{"compound": "rhombohedral MgCu5 intermetallic", "space_group": "No. 155", "method": "DFT-r2SCAN", "density of electronic states at εF [per eV per atom]": 0.29}
{"compound": "tetragonal Sc4Co3Ga16 intermetallic", "space_group": "No. 123", "method": "DFT-r2SCAN", "density of electronic states at εF [per eV per atom]": 0.17}
{"compound": "cubic rubidium cobalt hydride Rb4CoH6", "space_group": "No. 229", "method": "DFT-r2SCAN", "density of electronic states at εF [per eV per atom]": 0.17}
{"compound": "monoclinic Sr2Ga2Al intermetallic", "space_group": "No. 12", "method": "DFT-r2SCAN", "density of electronic states at εF [per eV per atom]": 0.47}
{"compound": "rhombohedral Zr2Pt3Au3 intermetallic", "space_group": "No. 155", "method": "DFT-r2SCAN", "density of electronic states at εF [per eV per atom]": 0.41}
{"compound": "USi2", "space_group": "I41/amd", "method": "DFT-r2SCAN", "density of electronic states at εF [per eV per atom]": 0.68}
{"compound": "Mg6Rh5Pt", "space_group": "Immm", "method": "DFT-r2SCAN", "density of electronic states at εF [per eV per atom]": 0.40}
{"compound": "Sr3Pt2Al2", "space_group": "Pbcm", "method": "DFT-r2SCAN", "density of electronic states at εF [per eV per atom]": 0.50}
{"compound": "rhombohedral copper zinc silicide Cu3ZnSi", "space_group": "No. 166", "method": "DFT-r2SCAN", "density of electronic states at εF [per eV per atom]": 0.25}
{"compound": "monoclinic Sr8Pd2Pt intermetallic", "space_group": "No. 12", "method": "DFT-r2SCAN", "density of electronic states at εF [per eV per atom]": 0.49}
{"compound": "tetragonal MgCo4In6 intermetallic", "space_group": "No. 121", "method": "DFT-r2SCAN", "density of electronic states at εF [per eV per atom]": 0.24}
{"compound": "monoclinic iron tantalum sulfide FeTa2S6", "space_group": "No. 12", "method": "r2SCAN+rVV10", "density of electronic states at εF [per eV per atom]": 0.14}
{"compound": "orthorhombic zirconium nickel oxide Zr3NiO", "space_group": "No. 63", "method": "DFT-r2SCAN", "density of electronic states at εF [per eV per atom]": 0.63}
{"compound": "hexagonal BaMg3Rh2 intermetallic", "space_group": "No. 191", "method": "DFT-r2SCAN", "density of electronic states at εF [per eV per atom]": 0.40}
{"compound": "orthorhombic La3Pd3Al8 intermetallic", "space_group": "No. 71", "method": "DFT-r2SCAN", "density of electronic states at εF [per eV per atom]": 0.39}
{"compound": "rhombohedral V3Co3Ga2 intermetallic", "space_group": "No. 160", "method": "DFT-r2SCAN", "density of electronic states at εF [per eV per atom]": 0.36}